DFT results

orthorhombic Er2 Hf1 S5 (Pnma, No. 62), F replacing S ($\mathrm{F_{S}}$), on the 8d position, fractional coordinates 0.1, 0.04, 0.66 | r²SCAN with HSE06 band edges (remark: 4f levels left out) | transition level above valence band (+1/0): 2.05 eV | transition level below conduction band (+1/0): 0.03 eV
orthorhombic Ca1 Sn1 Sr1 (Pnma, No. 62), Sb replacing Sn ($\mathrm{Sb_{Sn}}$) | r²SCAN with HSE06 band edges | transition level above valence band (+1/0): 0.66 eV | transition level below conduction band (+1/0): 0.01 eV